DFT results

Compound	Space group	Method	Result
BaZr2N3	Immm	r2SCAN meta-GGA	absolute value of eQV_zz/h at the zirconium nucleus 10.2 MHz; highest Zr NQR frequency 2.79 MHz
Ti2ZnC	R-3m	r2SCAN meta-GGA	absolute value of eQV_zz/h at the zinc nucleus 25.2 MHz; highest Zn NQR frequency 7.56 MHz; zz component of the C electric-field-gradient tensor in its principal axis system 0.19 ×10²¹ V/m²; ηQ(C) 0.00
PrCoGa	Pnma	r2SCAN meta-GGA	absolute value of eQV_zz/h at the gallium nucleus 17.5 MHz; highest Ga NQR frequency 9.63 MHz
CsV2Br6	C2/m	r²SCAN+U+rVV10	absolute value of eQV_zz/h at the vanadium nucleus 4.12 MHz; highest V NQR frequency 0.882 MHz
CsNa2Be6(BO3)5	C2	r2SCAN meta-GGA	absolute value of eQV_zz/h at the sodium nucleus 1.87 MHz; highest Na NQR frequency 1.02 MHz
Cs2Al2O(AsO4)2	P-1	r2SCAN meta-GGA	absolute value of eQV_zz/h at the aluminum nucleus 8.67 MHz; highest Al NQR frequency 2.60 MHz; zz component of the As electric-field-gradient tensor in its principal axis system -10.4 ×10²¹ V/m²; ηQ(As) 0.08; absolute value of eQV_zz/h at the arsenic nucleus 78.1 MHz; highest As NQR frequency 39.1 MHz
SrCoRuO5	C2/c	r²SCAN+U	absolute value of eQV_zz/h at the cobalt nucleus 132 MHz; highest Co NQR frequency 27.0 MHz; zz component of the Ru electric-field-gradient tensor in its principal axis system -2.80 ×10²¹ V/m²; ηQ(Ru) 0.27; absolute value of eQV_zz/h at the ruthenium nucleus 31.2 MHz; highest Ru NQR frequency 9.23 MHz
Rb2Pd3S4	Fddd	r2SCAN meta-GGA	absolute value of eQV_zz/h at the sulfur nucleus 2.92 MHz; highest S NQR frequency 1.56 MHz
Rb3NaCe3S8	R-3m	r²SCAN+rVV10	absolute value of eQV_zz/h at the sodium nucleus 1.13 MHz; highest Na NQR frequency 0.566 MHz; zz component of the Ce electric-field-gradient tensor in its principal axis system 11.9 ×10²¹ V/m²; ηQ(Ce) 0.20
ordered Mo2Ga0.5Al0.5C	P-6m2	r2SCAN meta-GGA	absolute value of eQV_zz/h at the aluminum nucleus 14.2 MHz; highest Al NQR frequency 4.26 MHz; zz component of the C electric-field-gradient tensor in its principal axis system 0.01 ×10²¹ V/m²
TiNbZn4	Pmmm	r2SCAN meta-GGA	absolute value of eQV_zz/h at the niobium nucleus 151 MHz; highest Nb NQR frequency 25.1 MHz
SrCa(SO4)2	P-3m1	r2SCAN meta-GGA	absolute value of eQV_zz/h at the calcium nucleus 2.71 MHz; highest Ca NQR frequency 0.582 MHz; zz component of the S electric-field-gradient tensor in its principal axis system -1.44 ×10²¹ V/m²; ηQ(S) 0.00; absolute value of eQV_zz/h at the sulfur nucleus 2.41 MHz; highest S NQR frequency 1.20 MHz
ZnScCrO4	Imma	r²SCAN+U	absolute value of eQV_zz/h at the scandium nucleus 11.2 MHz; highest Sc NQR frequency 2.24 MHz; zz component of the Cr electric-field-gradient tensor in its principal axis system -1.18 ×10²¹ V/m²; ηQ(Cr) 0.09; absolute value of eQV_zz/h at the chromium nucleus 4.27 MHz; highest Cr NQR frequency 2.14 MHz
aluminate sodalite Sr4Al6O12S	-	r2SCAN meta-GGA	absolute value of eQV_zz/h at the aluminum nucleus 3.83 MHz; highest Al NQR frequency 1.15 MHz; zz component of the O electric-field-gradient tensor in its principal axis system 2.29 ×10²¹ V/m²; ηQ(O) 0.58; absolute value of eQV_zz/h at the oxygen nucleus 1.42 MHz; highest O NQR frequency 0.402 MHz
Ca3RuIn3Sn2	P-62m	r2SCAN meta-GGA	absolute value of eQV_zz/h at the ruthenium nucleus 10.3 MHz; highest Ru NQR frequency 3.08 MHz; zz component of the In electric-field-gradient tensor in its principal axis system -9.43 ×10²¹ V/m²; ηQ(In) 0.44; absolute value of eQV_zz/h at the indium nucleus 176 MHz; highest In NQR frequency 28.9 MHz
AuInGeS3	Cmcm	r2SCAN meta-GGA	absolute value of eQV_zz/h at the germanium nucleus 50.0 MHz; highest Ge NQR frequency 8.21 MHz